DFT results

Q: What does GFN1-xTB (tight binding) give for InGa2N3 in Imm2 (at 2.5 GPa)?
A: The average volume per atom is 14 Å^3/atom.

Task: estimate the HISS result for TiMnRhPb in F-43m.
Answer: frequency of the lowest Γ-point optical mode (negative values denote imaginary frequencies) 189.2 1/cm

Task: estimate the HSEsol result for SnPt3S8 in P-3m1, No. 164.
Answer: calculated smallest valence-to-conduction band gap at the same k-point 1.737 eV

Task: estimate the HSE06 result for LaIrGe2Si in I4mm.
Answer: calculated band gap 0.0 eV

Q: What does r2SCAN give for LaSc2NSe2 in P-3m1, No. 164 (remark: without LO-TO splitting)?
A: The highest-frequency Γ mode without LO–TO splitting is 393 1/cm.

Q: What does PBEsol give for CdAlAsSe in R3m, No. 160 (remark: doubtful)?
A: The static ε_r is 12.

Q: What does PBEsol give for LiAuH2 in R-3m (remark: doubtful: the gap is so narrow that the bands may be inverted)?
A: The conduction-band effective mass is 0.07 m_e.

Task: estimate the r2SCAN+SOC result for rock-salt CsF in Fm-3m (+2.25% biaxial strain in the (001) plane).
Answer: conduction-band effective mass 0.42 m_e

Q: What does PET-MAD-S 1.6 (machine-learned potential) give for In3Ga3P4Sb2 in P3m1, No. 156 (remark: without LO-TO splitting)?
A: The highest-frequency Γ mode without LO–TO splitting is 359 1/cm.

Q: What does r2SCAN give for Ba4PtP in P2/m, No. 10 (+1% (010) biaxial strain, out-of-plane dimension fixed)?
A: The density of states N(E) averaged over approximately E_F ± 0.2 eV is 0.630 states/eV per atom.

Q: What does PET-OMat-S (machine-learned potential) give for MgCuNiAl in F-43m, No. 216 (remark: without LO-TO splitting)?
A: The highest-frequency Γ mode without LO–TO splitting is 316 1/cm.

Task: estimate the PBEsol result for Sc2LuAlO6 in R-3, No. 148.
Answer: formation enthalpy -3.4 eV per atom

Task: estimate the HISS result for AuCuCl6 in R-3.
Answer: conduction-band effective mass 0.94 m_e

Task: estimate the HISS result for ScZrAl in P4/nmm, No. 129.
Answer: calculated band gap 0.0 eV

Task: estimate the r2SCAN+SOC result for GeSi3C3Sn in Cm, No. 8.
Answer: formation enthalpy 0.3 eV per atom

Task: estimate the AM05+SOC result for Mg2Cd2Se2TeS in P1, No. 1 (remark: doubtful: it includes the strain energy of another functional's geometry).
Answer: enthalpy of mixing ΔH_mix from the Cc end members MgCdSeTe and MgCdSeS 11.05 meV per atom

Task: estimate the r2SCAN result for Sc6Ga2C in Fm-3m, No. 225.
Answer: ρ_calc 3.995 g/cm3, mean distance to the closest neighbouring atom 2.405 Å, lattice parameter a 8.880 Å and average distance from the C site to its 6 nearest neighbors 2.195 Å

Task: estimate the r2SCAN result for HfCu2Al in P63/mmc.
Answer: average volume per atom 15 Å^3/atom

Task: estimate the Stillinger-Weber (force field) result for Cd5HgSe4Te2 in P3m1, No. 156 (remark: without LO-TO splitting).
Answer: highest-frequency Γ mode without LO–TO splitting 247 1/cm

Q: What does PBEsol give for BeMgZn2Te4 in P-42m, No. 111?
A: The calculated band gap is 1.7 eV.

Task: estimate the r2SCAN result for Na3LiSr2O4 in Cm, No. 8 (under biaxial strain of -2% in the (100) plane).
Answer: static ε_r 10

Q: What does PET-MAD-S 1.6 (machine-learned potential) give for BaSrAuBi in F-43m?
A: The average volume per atom is 34 Å^3/atom.

Q: What does HISS give for LuRhAu2 in P4/mmm, No. 123 (with the lattice vectors of ScRhAu2)?
A: The density of states N(E) averaged over approximately E_F ± 0.2 eV is 0.136 states/eV per atom.

Task: estimate the r2SCAN result for Cs2ThBrCl4I in I4mm, No. 107.
Answer: directionally averaged hole effective mass (harmonic mean) 1.347 m_e and frequency of the highest optical mode at Γ in the computed cell 285.1 1/cm